Calculated properties

r2SCAN gives KTlCdSnTe₄ in I222 an average electron effective mass of 0.32 m₀.
r2SCAN+D3(BJ) predicts that a two-dimensional crystal of H₄NI phase III (2L) has an average electron effective mass of 0.39 m₀.
PBEsol+D3 predicts that SrAu₂SiSe₄ in I222 has an average electron effective mass of 0.24 m₀.
HSE06 predicts that Cs2YbBr3Cl in Immm has an average electron effective mass of 0.37 m₀.